First-principles data

rocksalt-structured GaN with substitutional Sc at a cation fraction of 50%, stress-free, Ga$_{24}$Sc$_{24}$N$_{48}$ SQS supercell, one configuration by HSE06 on r²SCAN+rVV10 geometries (remark: the same calculation in r2SCAN+rVV10 missed its lab check) → relative energy with respect to the wurtzite phase 192.6 meV per formula unit
gaseous tetrachlorooxotungsten (WOCl4), W atom (bonded to O and 4 Cl), single molecule in vacuum by r²SCAN ΔSCF on r²SCAN+rVV10 geometries (remark: its lab check passed, but lacked some of these elements; its calibration, in a metal, may not carry over; functionals disagree widely; less sure for a transition metal in a compound) → W 4f7/2 core-electron binding energy (CEBE) relative to vacuum after calibration to a single measured line 42.89 eV
amorphous ternary oxide containing gallium and zinc in a mole ratio of 2 to 1, O atom (bonded to 2 Ga and 1 Zn at 1.81 to 2.04 Å), sample 2, generated by quenching, no defect introduced by LAK on r²SCAN geometries (remark: such values missed their lab check; a learned potential made the glass) → nuclear quadrupole coupling constant C_Q of ¹⁷O 3.84 MHz
Si-I, N interstitial, defects of charge +1 at 1 × 10²⁰ cm⁻³, no scattering by free electrons or holes by r²SCAN + T-matrix and Boltzmann transport (remark: this method missed its lab check on dopants that give free carriers; rough, as an atom is too loosely held to be harmonic) → κ$_L$ (300 K, massless defect, IFC perturbation only) 73.8 W/m·K
polar orthorhombic (Pca21) HfO$_2$ with Sc on 12.5% of the cation sites and compensating vacancies on 3.12% of the O sites, zero stress, single Hf$_{28}$Sc$_4$O$_{62}$ SQS, homogeneous polarization switching via the tetragonal phase by LDA (remark: the same calculation in r2SCAN+rVV10 missed its lab check; real films switch at far lower fields) → E$_c$,int from the path's maximum slope, forward direction 12.5 MV/cm, E$_c$ (intrinsic, max. path slope, backward) 7.9 MV/cm
gaseous Sn(nBu)Cl3⁻, doublet, anion of: butyltrichlorotin by ωB97X-D3(BJ) → Hirshfeld charge on Sn 0.33 e, Hirshfeld charge on the butyl ligand -0.21 e, Hirshfeld q$_{min}$(Cl) -0.40 e, maximum Hirshfeld partial charge among the Cl atoms -0.33 e, net Hirshfeld spin population at the Sn site 0.49, Hirshfeld spin population on the butyl ligand 0.10
hexagonal Pt$_3$Tl$_2$ (space group P6$_3$/mmc, hexagonal), crystal structure from r2SCAN by HSE06 + Boltzmann transport with a constant mean free path (remark: not checked against measurements) → Δρ$_⊥$/ρ$_0$ (orbital, averaged over three axes, Bλ = 100 T·nm) 2.5 %, Δρ$_⊥$/ρ$_0$ (orbital, averaged over three axes, Bλ = 1000 T·nm) 94 %, orbital LMR at B × MFP = 100 T nm (mean of three axes) 0.49 %, orbital LMR at B × MFP = 1000 T nm (mean of three axes) 8.5 %
reaction Ni(cyclo[CCHCHCHCH])(NO)* → Ni(NO)* + cyclo[CCHCHCHCH]* on Ni/Si-terminated NiSi(111) by harmonic transition-state theory on rev-vdW-DF2 (remark: this method missed its lab check on barriers) → log10 of the forward rate constant in s⁻¹ at 200 °C 1.2, log10 of the forward rate constant in s⁻¹ at 300 °C 3.5, log10 of the forward rate constant in s⁻¹ at 400 °C 5.1, log10 of the site-normalized backward rate constant in s⁻¹ at unit coverages, 300 °C 1.6
hydrogenated amorphous carbon (a-C:H) with 36% H (modelled as C96H54), reaction C=C + HF → C(F)-CH of one molecule with one C=C bond, at one 1.34 Å bond picked as typical, with the attacked C bonded to 3 C, and the double bond's other C to 1 H and 2 C at angles of 118° and 118° to the bond, in the product by r²SCAN+rVV10 (remark: the glass is a bond-switching model) → attacked-C Bader charge 0.48 e, Bader charge of the double bond's other C 0.06 e, Bader charge of the molecule-derived F -0.67 e, atoms-in-molecules (AIM) net charge of the transferred hydrogen 0.00 e
hydroxyl-terminated α-Al$_2$O$_3$(0001) at a bridging OH coverage of 15.3 nm⁻², surface O atom (bonded to H and 2 Al, and to Al of the adsorbate; donating 2 H bonds to O; level with the adsorbate-free surface's top heavy atom) beside intact adsorbed AlCl, at a coverage of 0.73/nm² by r²SCAN on r²SCAN+rVV10 geometries (remark: partly dissociated, with a bond stretched by over 18%) → ground-state partial charge on O from Bader analysis -1.56 e, Q$_{Bader}$ of O (final state, incl. core-hole charge) -1.05 e
molybdenum cluster containing 6 atoms, supported on silver(111), lowest total energy among the structures sampled, no cluster-surface reaction by RPBE (remark: the same calculation in r2SCAN+rVV10 missed its lab check; rests on an intact structure that is metastable against reacting with the surface) → −E$_{form}$ per atom of the adsorbed cluster, relative to isolated adatoms (positive = stable) 2.10 eV, energy cost of splitting off one atom as an isolated adatom 2.58 eV, formation energy per atom relative to the bulk metal 2.11 eV, cohesive energy per atom of the adsorbed cluster, including its bonding to the surface, vs. free atoms (positive = bound) 3.54 eV, splitting energy into 4-atom + 2-atom adsorbed clusters 2.23 eV, splitting energy into 3-atom + 3-atom adsorbed clusters 2.47 eV
the reaction NH3* → NH2* + H* on Ru(10-15) precovered with 5.9 C2H5 per nm², 1.35 nm² cell by r²SCAN+rVV10//rev-vdW-DF2 (remark: not checked against measurements; the layer rearranges into a lower form than its reference; the layer has a lower arrangement that the search missed; the search may have missed a lower arrangement of the layer) → reaction energy for separately adsorbed reactants and products -0.55 eV
4H-SiC, P atom occupying a Si lattice site next to a C self-interstitial, 4H polytype, charge 0, spin 1/2, on the hexagonal site of Si, about Cs symmetry, nucleus: C with 4 Si at 1.85 to 1.89 Å, 3.76 Å from the atom with the most spin, mean of 2 alike by HSE06 → ¹³C isotropic hyperfine parameter a$_{iso}$ 22.5 MHz, dipolar ¹³C hyperfine coupling constant T (A∥ = a$_{iso}$ + 2T) 2.16 MHz, atomic spin population (Voronoi partitioning) 0.022 electrons, s-orbital spin population in the atom's PAW sphere 0.003 electrons, site-projected net spin of p character (PAW sphere) 0.011 electrons
amorphous Si3N4 with 4.3 NH2 and 4.3 NH per nm², MoO2Cl2 adsorbed on a full inhibitor layer of butylamine (bound by BuNH2 → C4H11N*; 1.7 per nm²), less one molecule per cell,, 1.16 nm² cell by optB88-vdW//r²SCAN+rVV10 (remark: not checked against measurements; one patch of a glass that a learned potential made; the slab has a lower form) → molecular E$_{ads}$, negative for exothermic adsorption -1.67 eV
tetragonal (P42/nmc) ZrO2, clamped to the polar phase's (001) plane at 0% biaxial strain, in its own lowest orientation by PBEsol (remark: the same calculation in r2SCAN+rVV10 missed its lab check) → ΔE vs. polar Pca21 film 32.9 meV per formula unit
Ge-I, substitutional Rh by DD-RSH-CAM (remark: a further charge may be stable; this method missed its lab check) → minimum stable charge state -1 e
short-circuited Pt(111)/wurtzite Al$_{0.67}$Sc$_{0.33}$N(0001)/Pt(111) capacitor, 8 cation planes thick, ordered alloy with zigzag chains of the rarer cation, fcc Pt strained to fit the film, abrupt single-domain model, with Si in place of all the outermost cations at its top interface, at the bottom electrode by LDA on r²SCAN+rVV10 geometries (remark: the same calculation in r2SCAN+rVV10 missed its lab check; an electrode reconstructed; includes any change in the interface's bonding) → ΔΦ$_B$ for electrons (P away from electrode − P toward electrode) -0.36 eV
monoclinic Rh$_2$Ga$_9$ (space group P2$_1$/c, monoclinic), structure optimized with r2SCAN, axes chosen so that c > a > b by LAK + Boltzmann transport with a constant mean free path (remark: the same calculation in r2SCAN missed its lab check) → Hall carrier concentration n$_H$ at 295 K (from the magnitude of the mean R$_H$) 3.18 ×10²² cm⁻³, Hall mobility per nanometre of carrier mean free path (T = 295 K) 0.695 cm² V⁻¹ s⁻¹
cubic Rh (space group Fm$\bar{3}$m, cubic), free-standing 0.98 nm diameter [100] nanowire, periodic cell containing 21 atoms by RPBE on rescaled r²SCAN geometries (remark: this method missed its lab check on elements' work functions) → work function Φ 4.46 eV
an isolated pair of neutral Zr and Au atoms, lowest electronic state found, relative to the separate atoms by scalar-relativistic r²SCAN (remark: not checked against measurements; r2SCAN's free Zr atom has a configuration that isn't the lowest in CCSD(T)) → interatomic potential energy U(r) at r = 1.1 Å 157.5 eV, interatomic potential energy U(r) at r = 1.2 Å 99.43 eV, interatomic potential energy U(r) at r = 1.3 Å 63.12 eV, interatomic potential energy U(r) at r = 1.4 Å 40.02 eV, interatomic potential energy U(r) at r = 1.5 Å 25.02 eV, interatomic potential energy U(r) at r = 1.6 Å 15.28 eV
amorphous InGaZnO$_4$ generated with a cooling rate of 3 K/ps, Zn atom (bonded to 5 O; 3.17 Å from the defect) at an O vacancy (charge +2; the missing O was bonded to 2 In, 1 Ga and 1 Zn; nearest metals Zn at 2.0 Å, In at 2.4 Å, Ga at 2.6 Å, In at 2.8 Å and Zn at 3.2 Å) by r2SCAN (remark: not checked against measurements; a learned potential made the glass; without the cell's charged background, about 0.2 eV higher per unit of positive charge; with the core hole its sign may differ) → Zn 1s binding energy shift in the initial-state approximation, relative to the Zn mean in the pristine film -0.28 eV, defect-induced initial-state shift in the Zn 1s binding energy of the same atom 0.17 eV
K interstitial in a-SrTiO$_3$, ε$_F$ = E$_g$/2, referenced to the VBM by PBEsol on r²SCAN geometries (remark: not checked against measurements; a learned potential made the glass) → energetically favoured charge state 1 e
a-In–Ga–Zn–O with cation ratio In:Ga:Zn = 2:1:1, O atom (bonded to 4 In; 3.60 Å from the defect) at interstitial H (charge +1; as a hydroxyl; nearest metals Zn at 2.5 Å, In at 2.5 Å, In at 2.6 Å, Ga at 2.7 Å and In at 3.1 Å) by HSE06 on r²SCAN geometries (remark: such values missed their lab check; a learned potential made the glass; the sign means little, as η is near 1) → nuclear quadrupole coupling constant C_Q of ¹⁷O 2.58 MHz
CCHC adsorbed on Si/Ti-terminated C54-TiSi2(131) (axes a < b < c) by rev-vdW-DF2 (remark: this method missed its lab check) → reaction energy of formation from gaseous CH$_4$ and gaseous H$_2$ 3.52 eV
adsorbate-free wurtzite-type ZnO(10$\bar{1}$0), surface O atom (bonded to 3 Zn, and to Hf of the adsorbate; 0.1 Å below the adsorbate-free surface's top heavy atom) beside the adsorbed product of the step Hf(NMe2)4 → Hf(NMe2)3* + NMe2*, at a coverage of 0.75/nm² by HSE06 ΔSCF on r²SCAN+rVV10 geometries (remark: its lab check passed, but had no case like this; the product may have lower forms) → O 1s XPS binding energy referred to the vacuum level of the surface before adsorption and calibrated to a single measured peak 535.29 eV, O 1s chemical shift referenced to the substrate's own O 1s line -0.08 eV
rock salt Al0.67Sc0.33N with Be on 4.17% of the cation sites and O on 4.17% of the anion sites, stress-free, one quasi-random Al30Sc16Be2N46O2 cell by HSE06 on r²SCAN+rVV10 geometries (remark: this method missed its lab check) → computed electronic band gap (counting any defect levels) 2.64 eV
a-In–Ga–Zn–O with cation ratio In:Ga:Zn = 2:2:1, O atom (bonded to 2 In and 1 Ga; 1.85 Å from the defect) at interstitial H (charge +1; as a hydroxyl; nearest metals Ga at 2.4 Å, Ga at 2.4 Å, In at 2.9 Å, In at 3.1 Å and Ga at 3.1 Å) by r2SCAN (remark: such values missed their lab check; a learned potential made the glass) → nuclear quadrupole coupling constant C_Q of ¹⁷O 3.53 MHz, electric field gradient asymmetry parameter 0.76
the gas-phase reaction BH2(NEtMe) → BH2(NHMe) + C2H4 by r²SCAN-D4//PBE0-D3(BJ) (remark: not checked against measurements) → ΔrH(298 K) 85.5 kJ mol⁻¹
Al3Sc (space group Pm-3m), free-standing 0.61 nm thick (100) film, 3 atomic layers, both faces Al-terminated, with 6 F atoms/nm² adsorbed in an ordered layer on the top face by RPBE on rescaled r²SCAN geometries (remark: this method missed its lab check on elements' work functions) → average work function of the top and bottom surfaces 4.14 eV
Si$_4$O$_5$N$_2$ with an amorphous structure, one CO molecule by transition-state theory on rev-vdW-DF2 on r²SCAN+rVV10 geometries (remark: not checked against measurements; a learned potential made the glass; for the intact gas, which may also react with the glass; uncertain by an order of magnitude or more; a real film may be far more permeable) → log10 permeability in mol/(m s Pa) at 25 °C (dilute-gas limit, median of 5 cells) -43.5, log10 permeability in mol/(m s Pa) at 200 °C (dilute-gas limit, median of 5 cells) -33.2, log10 permeability in mol/(m s Pa) at 400 °C (dilute-gas limit, median of 5 cells) -27.9, log10 permeability in mol/(m s Pa) at 900 °C (dilute-gas limit, median of 5 cells) -22.4
Pca21-phase HfO$_2$ doped with 3.12% Y and 3.12% Gd (cation-site basis) and containing 1.56% compensating O vacancies (O-site basis), stress-free, Hf$_{30}$YGdO$_{63}$ SQS supercell, one configuration by PBEsol → average clamped static dielectric constant 22.4, static relative permittivity ε$_r$ along the long axis a at constant strain 19.9, constant-strain static dielectric constant, b-axis component 24.2, ε$_{cc}$(0) at fixed strain, c being the polar axis 23.2
cubic BN, Ti atom occupying a B lattice site by r2SCAN (remark: the spin is unsure) → no. of unpaired e⁻ (charge +1) 0.0, no. of unpaired e⁻ (charge 0) 1, no. of unpaired e⁻ (charge -1) 2, on-site magnetic moment of Ti in the 0 charge state, integrated over the PAW sphere 0.86 μB, on-site magnetic moment of Ti in the -1 charge state, integrated over the PAW sphere 1.54 μB